First-principles data

Calculations on atomic N adsorbed on Al/Cu-terminated θ-CuAl2(101) with rev-vdW-DF2 (remark: this method missed its lab check; the surface itself rearranges) yield a formation energy referenced to gas-phase NH3 and H2 of -0.44 eV.
With rev-vdW-DF2, we obtain for Al(CH3CH(CH2)CH3)(dmap) adsorbed on Al-terminated NiAl(100) (dmap: 1-dimethylamino-2-propoxide) (remark: this method missed its lab check) a formation energy referenced to solid Al and gas-phase CH4, H2O, NH3 and H2 of 3.37 eV.
Calculations on a Si vacancy near the interface of SiO2 on relaxed Si0.25Ge0.75(001) (1.0 Å into the Si0.25Ge0.75 from interface 1, at a site bonded to 1 Ge + 1 O + 2 Si, Fermi level at the VBM of Si0.25Ge0.75, against Si) with HSE06 hybrid DFT (remark: one site in one model; includes a wider rearrangement of the stack; not checked against measurements) yield a formation energy, charge state +2 of 3.65 eV and a formation energy, charge state -1 of 2.77 eV.
Calculations on interstitial Ge near the interface of HfO2/SiO2 on Si0.75Ge0.25(001) strained to Si (0.9 Å into the Si0.75Ge0.25 from interface 4, the lower (001) face of Si0.75Ge0.25 against SiO2, bonded to 3 O at charge +2, bonded to 2 Si at charge -1, Fermi level at the VBM of Si0.75Ge0.25, against Ge) with HISS (remark: one site in one model; its depth differs with its charge; not checked against measurements) yield a formation energy, charge state +2 of 2.36 eV.
Calculations on cyclo[CCCCHCH]* on Si/Ti-terminated Ti5Si3(0001) with r2SCAN+rVV10//rev-vdW-DF2 (remark: the same calculation in rev-vdW-DF2 missed its lab check; run without spin, with rev-vdW-DF2's change with spin added; the program warned about an electronic state) yield a formation energy referenced to gas-phase CH4 and H2 of 5.00 eV.
Calculations on an O vacancy near the interface between amorphous HfO2 and monolayer MoS2, HfO2 on top (1.6 Å into the amorphous HfO2 from interface 2, at a site bonded to 3 Hf, Fermi level at the VBM of monolayer MoS2, against O2 molecules) with r2SCAN+rVV10 (remark: one site in one model; the defect moves or rebonds away from this site; not converged with the cell's size; a lower structure may be missing; not checked against measurements) yield a formation energy, charge state +2 of -0.28 eV.
Calculations on CH adsorbed on Ir(111) precovered with 9.7 O per nm² (1.03 nm² cell) with rev-vdW-DF2 (remark: this method missed its lab check on clean surfaces; the layer rearranges into a higher form than its reference, and a lower one may exist; the search may have missed a lower arrangement of the layer) yield a formation energy referenced to gas-phase CH4 and H2 of 1.50 eV and a shift in adsorption energy vs. the clean surface (positive if weaker) of 1.09 eV.
Calculations on atomic H adsorbed on Si-terminated tetragonal WSi2(112) precovered with 7.2 O per nm² (1.24 nm² cell) with optB88-vdW//rev-vdW-DF2 (remark: the same calculation in rev-vdW-DF2 missed its lab check on clean surfaces; the surface itself rearranges; the layer rearranges into a lower form than its reference; the search may have missed a lower arrangement of the layer; may include a further rebuilding of the surface) yield a reaction energy of formation from gaseous H2 of -0.52 eV and a shift in adsorption energy vs. the clean surface (positive if weaker) of 0.06 eV.
Calculations on interstitial O near the a-HfO2/a-InGaZnO4 interface (6.9 Å into the amorphous InGaZnO4 from interface 2, bonded to 1 In + 1 O + 1 Zn at charge 0, bonded to 1 Ga + 3 Zn at charge -2, Fermi level at the VBM of amorphous InGaZnO4, against O2 molecules) with HSE06 hybrid DFT (remark: one site in one model; not checked against measurements) yield a formation energy, charge state 0 of 0.98 eV.
Calculations on Al(CH3)2 on the Al/Sc-terminated (111) surface of Al3Sc at an initial N(CH3)2 coverage of 4.3 nm⁻² (1.16 nm² cell) with optB88-vdW//rev-vdW-DF2 (remark: the same calculation in rev-vdW-DF2 missed its lab check on clean surfaces) yield a formation energy w.r.t. Al(s) + CH4(g) + H2(g) of 0.18 eV and a shift in adsorption energy vs. the clean surface (positive if weaker) of 0.04 eV.
Calculations on cyclo[C(CHCH)CHCHCHCH]* on Al/Ru-terminated RuAl(110) with r2SCAN+rVV10//rev-vdW-DF2 (remark: the same calculation in rev-vdW-DF2 missed its lab check; the slab's lower magnetic state isn't used) yield a formation energy referenced to gas-phase CH4 and H2 of 6.84 eV.
Calculations on CH2C adsorbed on η2-CuAl(001) terminated by Al and Cu (axes b < c < a) with r2SCAN+rVV10//rev-vdW-DF2 (remark: the same calculation in rev-vdW-DF2 missed its lab check) yield a formation energy referenced to gas-phase CH4 and H2 of 3.31 eV.
With r2SCAN+rVV10//rev-vdW-DF2, we obtain for CH3CHOH adsorbed on Rh(111) precovered with 2.5 Me-amd per nm² (1.57 nm² cell, Me-amd: N,N'-dimethylacetamidinate) (remark: the same calculation in rev-vdW-DF2 missed its lab check on clean surfaces; the slab's lower magnetic state isn't used) a ΔEf (vs. CH4(g), H2O(g), H2(g)) of 1.33 eV.
Calculations on a Ga vacancy near the interface of Al2O3 on In0.5Ga0.5As(001) with As surface termination (2.4 Å into the In0.5Ga0.5As from interface 1, the upper As-terminated (001) face of In0.5Ga0.5As against Al2O3, at a site bonded to 4 As, Fermi level at the VBM of In0.5Ga0.5As, against α-Ga) with HSE06 hybrid DFT (remark: one site in one model; includes a wider rearrangement of the stack; not converged with the cell's size; a lower state of another sort isn't counted; a hybrid's energy for a metal is a doubtful reference; not checked against measurements) yield a formation energy, charge state 0 of 2.54 eV.
With r2SCAN+rVV10//rev-vdW-DF2, we obtain for HCOO on PF3/Mo(110) at a precoverage of 3.6 PF3/nm² (1.12 nm² cell) (remark: the same calculation in rev-vdW-DF2 missed its lab check on clean surfaces) a ΔEf (vs. H2O(g), CH4(g), H2(g)) of -0.15 eV and a shift in adsorption energy vs. the clean surface (positive if weaker) of -0.04 eV.
With optB88-vdW//rev-vdW-DF2, we obtain for Ni(tmeda)(C2H4)Cl adsorbed on Al-terminated Ni2Al3(10-11) (tmeda: tetramethylethylenediamine) (remark: the same calculation in rev-vdW-DF2 missed its lab check; some starts fell apart, so it may be short-lived) a formation energy referenced to solid Ni and gas-phase CH4, NH3, HCl and H2 of 4.13 eV.